First-principles data

crystal, space group, case, method, remark, result
HfO2/SiO2 on Si(110), -, Hf atom (bonded to 6 O at 1.89 to 2.72 Å; 5.2 Å from the defect's centre; 2.2 Å into the amorphous HfO2 from the SiO2/HfO2 interface nearest the channel's lower face) at interstitial H (charge -1; 3.7 Å into the amorphous HfO2 from the SiO2/HfO2 interface nearest the channel's lower face) in a stack, r2SCAN ΔSCF on HSE06 geometries, "atoms' shifts narrowly missed their lab check; one small model of the interface; includes a wider rearrangement of the stack; without the defect, a final state kept from drawing electrons into an empty level; a final state kept from drawing electrons into an empty level; the frozen core made Hf's shifts 21% too large in test molecules", Hf 4f CLS vs. the same atom with the defect absent 0.15 eV
"(010)-oriented β-Ga2O3 with a hydroxylated surface, 5.8 terminal and 5.8 bridge-bonded OH per nm²", -, "reaction OH* + H2S → SH* + H2O (surface group's replacement), A = 1.37 nm² per surface cell", ωB97M-V//r2SCAN+rVV10, not checked against measurements, "binding energy before reaction (negative if bound) -0.52 eV; overall reaction energy, from separated reactants to separated products -0.18 eV; reaction energy ΔE, separated reactants → adsorbed products (before desorption) -0.65 eV; ΔE_des of the gaseous product 0.47 eV"
HfZrO4 (HZO), No. 7, "complex formed by a Sc-for-Hf substitution and an O-site vacancy, O site, CN = 2 Hf + 1 Zr, ⟨d⟩ = 2.11 Å, M = 1 μB (q = +2) and 0 μB (q = +1)", HISS, such values missed their lab check, "PL FWHM (0 K, electron capture, initial charge +2) 0.59 eV"
V_N–2H complex near the interface of SiO2 on the polar GaN faces, -, "1.3 Å from the SiO2/Ga-face GaN(0001) interface (interface 1), on the GaN side", HSE06, one site in one model; the defect moves or rebonds away from this site; includes a wider rearrangement of the stack; an unsure charge correction; the passivant doesn't stay bonded at the defect; its depth differs with its charge; not checked against measurements, binding energy (positive if bound) relative to 2 separate atoms of interstitial H 4.8 Å into the GaN (Fermi level at the VBM of GaN) 0.73 eV
a-InGaZnO (In:Ga:Zn = 10:1:1), -, "O atom (bonded to 4 In at 2.14 to 2.31 Å), melt-quench model no. 5, without defects", LAK on r2SCAN geometries, such values missed their lab check; a learned potential made the glass, ¹⁷O C_Q 2.68 MHz
LiF(100), -, "ligand transfer F* + B(CH3)3 → CH3* + BF(CH3)2, which hands CH3 to a top Li atom (originally bonded to 5 F), 1.18 nm² cell", r2SCAN+rVV10, not checked against measurements, initial-state adsorption energy E_ads (negative values indicate binding) -0.44 eV
a-InGaZnO (In:Ga:Zn = 4:1:1), -, "O atom (bonded to 4 In; 3.17 Å from the defect) at an O vacancy with one H 4.0 Å away (charge -1; as H on metal; the missing O was bonded to 4 In; the metals nearest to the vacant site are In at 1.7 Å, In at 1.9 Å, In at 2.0 Å, Zn at 3.7 Å and Ga at 3.8 Å)", r2SCAN, "such values missed their lab check; a learned potential made the glass; metals trap two of the electrons, and in HSE06 such forms are almost never as stable as charge +1", ¹⁷O C_Q -2.24 MHz; quadrupolar asymmetry 0.70
gaseous InOBr, -, name: bromooxoindium, binary-encounter-Bethe (BEB) theory on Hartree-Fock orbitals with an ωB97M-V threshold, this method missed its lab check, maximum total ionisation cross section by electron impact 9.59 Å²